NbCrN2 (No. 187) by GGA-PBE -> mass per unit volume 7.34 g cm⁻³, E_hull (compound itself excluded from the hull) 151 meV/atom, crystal binding energy relative to isolated atoms 6.09 eV atom⁻¹, electronic density of states at the Fermi level N(E_F) 0.39 per eV per atom
Sn4CoLi (No. 140) by r2SCAN meta-GGA -> mass per unit volume 7.46 g cm⁻³, E_hull (compound itself excluded from the hull) 65 meV/atom, crystal binding energy relative to isolated atoms 3.27 eV atom⁻¹, electronic density of states at the Fermi level N(E_F) 0.24 per eV per atom
corundum-type rhodium(III) oxide by r2SCAN+U -> bulk modulus K 251 GPa
GdLiO2 (No. 14) by r2SCAN meta-GGA -> maximum magnetic moment on an individual atom 6.83 μB, saturation magnetisation μ_0M_s 0.00 T, energy by which FM order is favored over the best competing order -5.2 meV per magnetic atom